Calculated properties

Hf(NMe2)4 adsorbed on bare TiN(111), ending in Ti, coverage 0.68 per nm², intact / rev-vdW-DF2 (remark: at best metastable, as a reacted form is lower in r2SCAN+rVV10) / shortest N-Ti bond length between adsorbate and surface 2.24 Å
adsorbed HN(CH3)2 on Si–Ti-terminated C54-TiSi2(131) (lattice constants ordered a < b < c) / rev-vdW-DF2 / minimum adsorbate–surface N–Ti distance 2.24 Å / intra-adsorbate C–N bond length 1.48 Å
Ti(0001) with adsorbed NH2 and no other surface species or termination layer, coverage 0.84 per nm², intact / r²SCAN+rVV10 (remark: the slab's magnetism is unchecked; the slab's magnetism is probably much exaggerated; at best metastable, as a reacted form is lower in r2SCAN+rVV10) / shortest N-Ti bond length between adsorbate and surface 2.16 Å / maximum change in N–H bond length upon adsorption -0.001 Å
NEt3 adsorbed on hydroxylated anatase TiO2(001), with 4.7 terminal OH per nm², coverage 0.78 per nm², intact / r²SCAN+rVV10 (remark: the real surface's reconstruction is left out; at best metastable, as a reacted form is lower in r2SCAN+rVV10) / shortest N-Ti bond length between adsorbate and surface 2.52 Å / maximum change in C–N bond length upon adsorption 0.029 Å / maximum change in C–H bond length upon adsorption -0.016 Å